First-principles data

## Ru4Rh3Ni (P-6m2), Fe substituting for Rh (next to 6 Rh and 6 Ru), 8.33% Fe
DFT (PBEsol) results
remark: doubtful
net spin moment of the cell: 1.187 μB

## Rb2ZnAsH (P21/m), Al substituting for Zn, 1 in 6
r2SCAN meta-GGA results
net spin moment of the cell: 1 μB
largest spin moment on one atom: 0.048 μB

## Ag6GeSO8 (I41/amd, tetragonal), W_Ag defect (5-fold site), 1-in-12 replacement
EV93 results
remark: doubtful: the moment doesn't fit the electron count, so bands are partly filled on this k-mesh
net spin moment of the cell: 1.151 μB
largest spin moment on one atom: 0.687 μB

## TiVO3 (R-3, rhombohedral), Zr_Ti defect, 1-in-8 replacement
DFT (PBEsol) results
net spin moment of the cell: 0.000 μB
largest spin moment on one atom: 1.575 μB

## Cs2Ni3S4 (P63/mmc, hexagonal), Bi_Ni defect, 1-in-12 replacement
MS0 results
remark: doubtful
net spin moment of the cell: 0.500 μB
largest spin moment on one atom: 0.102 μB

## CrPd14Ga (P4/mmm, tetragonal), neutral Cr_Pd defect (site 2 of 5), 32 atoms per supercell
r2SCAN+rVV10 results
remark: doubtful
net spin moment of the cell: 9.082 μB

## ScBiS3 (P21/m), P substituting for S (next to 3 Bi), 1 in 24
DFT (PBEsol) results
remark: doubtful
net spin moment of the cell: 0.446 μB
largest spin moment on one atom: 0.095 μB

## La3TaO7 (P-1, triclinic), Cl_O defect (site 6 of 7), 1-in-28 replacement
DFT (PBEsol) results
net spin moment of the cell: 1 μB
largest spin moment on one atom: 0.205 μB

## MgMn2O4 (Fddd, orthorhombic), Pt_Mn defect, 1-in-8 replacement
PBEsol+SOC results
remark: doubtful: the moment doesn't fit the electron count, so bands are partly filled on this k-mesh
net spin moment of the cell: 3.148 μB
largest spin moment on one atom: 3.508 μB
largest orbital moment on one atom, in size: 0.246 μB

## NaInGe2O6 (C2/c, monoclinic), neutral F_i defect, 40 atoms per supercell
r2SCAN meta-GGA results
net spin moment of the cell: 1 μB
largest spin moment on one atom: 0.729 μB

## CdZn2Se3 (P3m1, trigonal), Cu_Zn defect (site 1 of 2), 1-in-8 replacement
r2SCAN meta-GGA results
remark: doubtful: the moment doesn't fit the electron count, so bands are partly filled on this k-mesh
net spin moment of the cell: 0.771 μB
largest spin moment on one atom: 0.246 μB

## Cu6MnWSe8 (P-4m2, tetragonal), P_Se defect (next to 3 Cu and 1 Mn), 1-in-16 replacement
r2SCAN meta-GGA results
net spin moment of the cell: 5 μB
largest spin moment on one atom: 3.552 μB

## SrNi2F6 (P-31m, trigonal), Pt_Ni defect, 1-in-6 replacement
DFT (PBEsol) results
remark: doubtful: the cell isn't fully relaxed
net spin moment of the cell: 8 μB
largest spin moment on one atom: 1.676 μB

## pyrochlore-type In2Si2O7, Fe_In defect, 1-in-8 replacement
DFT (PBEsol) results
net spin moment of the cell: 5 μB
largest spin moment on one atom: 3.806 μB

## SrLuCuSe3 (Cmcm, orthorhombic), Zr_Lu defect, 1-in-6 replacement
optB88-vdW results
remark: doubtful: the moment doesn't fit the electron count, so bands are partly filled on this k-mesh
net spin moment of the cell: 0.829 μB
largest spin moment on one atom: 0.560 μB

## YSc4AlN6 (P3m1, trigonal), neutral V_Y defect, 48 atoms per supercell
r2SCAN meta-GGA results
remark: doubtful: the moment doesn't fit the electron count, so bands are partly filled on this k-mesh
net spin moment of the cell: 1.864 μB
largest spin moment on one atom: 0.231 μB

## antifluorite Mg2Ge (Fm-3m), Ru substituting for Mg, 1 in 32
r2SCAN meta-GGA results
remark: doubtful
net spin moment of the cell: 2 μB
largest spin moment on one atom: 1.498 μB

## K2Cu3Ge5O14 (P-1, triclinic), Pb_Ge defect (site 3 of 3), 1-in-5 replacement
r2SCAN meta-GGA results
net spin moment of the cell: 3 μB
largest spin moment on one atom: 0.684 μB

## rock-salt GaN (Fm-3m), Fe substituting for Ga, 1 in 27
r2SCAN meta-GGA results
remark: doubtful
net spin moment of the cell: 5 μB
largest spin moment on one atom: 3.911 μB

## Cd3S2Te (P3m1, trigonal), neutral Cd_Te defect, 24 atoms per supercell
DFT-LDA results
remark: doubtful
net spin moment of the cell: 0.001 μB

## BaNiO3 (P63mc, hexagonal), P_Ni defect, 16.7% P doping
DFT (PBEsol) results
net spin moment of the cell: 1 μB

## LT-TiPtGe, vanadium at the Ge position, 25% V doping
DFT-LDA results
remark: doubtful: the moment doesn't fit the electron count, so bands are partly filled on this k-mesh
net spin moment of the cell: 1.559 μB
largest spin moment on one atom: 1.837 μB

## Ruddlesden–Popper Sr3Ti2O7 (I4/mmm), Ag substituting for Ti, 10% Ag
r2SCAN meta-GGA results
remark: doubtful
net spin moment of the cell: 1 μB

## α-PbO2 (Pbcn, orthorhombic), Mg_Pb defect, 12.5% Mg doping
LAK results
net spin moment of the cell: 2.03 μB
largest spin moment on one atom: 0.456 μB

## Ga3AlP3Sb (P3m1, trigonal), Zn_Al defect (next to 3 P and 1 Sb), 1-in-6 replacement
r2SCAN+rVV10 results
remark: doubtful
net spin moment of the cell: 0.250 μB
largest spin moment on one atom: 0.034 μB

## NaSrLaBr6 (P3, trigonal), neutral La_i defect, 27 atoms per supercell
DFT-LDA results
remark: doubtful: the moment doesn't fit the electron count, so bands are partly filled on this k-mesh
net spin moment of the cell: 1.25 μB
largest spin moment on one atom: 0.250 μB

## 15R-SiC, Mn_Si defect (site 2 of 5), 1-in-20 replacement
DFT-LDA results
net spin moment of the cell: 3.005 μB
largest spin moment on one atom: 2.633 μB

## MoO3-II, Bi_Mo defect, 25% Bi doping
rMGGAC results
net spin moment of the cell: 0.999 μB

## CdO (P3m1, trigonal), Al_Cd defect (site 2 of 6), 1-in-24 replacement
HSE06 hybrid DFT results
remark: doubtful
net spin moment of the cell: 0.000 μB
largest spin moment on one atom: 0.000 μB

## Na4RuH6 (R-3c, rhombohedral), Rh_Ru defect, 1-in-4 replacement
DFT-LDA results
remark: doubtful
net spin moment of the cell: 0.279 μB
largest spin moment on one atom: 0.055 μB

## Cs2MoF5 (P4/mmm, tetragonal), neutral Cs_i defect, 32 atoms per supercell
r2SCAN meta-GGA results
remark: doubtful
net spin moment of the cell: 0.095 μB
largest spin moment on one atom: 2.383 μB

## LaScNiS3 (P21/m, monoclinic), neutral V_S defect (6-fold site), 24 atoms per supercell
PBE0 results
net spin moment of the cell: 0.000 μB
largest spin moment on one atom: 0.013 μB